PET-OMAD-S (machine-learned potential) predicts that a neutral aluminum-on-gallium antisite (site 1 of 2) in ordered Ga0.5Al0.5As (space group Cm, #8) (supercell size: 32 atoms, reference: pure elements) has a formation energy E_f of -0.2 eV.
r2SCAN meta-GGA predicts that the (11-20) surface of SbAs (space group R3m, #160) (14.2 Å slab) has an E_surf of 0.6 J m-2.
DFT (PBE) predicts that a (010) slab of PtNiGeSi (approx. thickness 12 Å, Pd instead of the outermost Pt) has a calculated Eg of 0.0 eV.
WC predicts that a neutral hydrogen interstitial defect in MgCd5S3Se3 (space group P3m1, #156) (36-atom simulation cell) (remark: doubtful: the moment doesn't fit the electron count, so bands are partly filled on this k-mesh) has a cell spin magnetic moment of 0.778 μB and a maximum site-projected spin moment of 0.218 μB.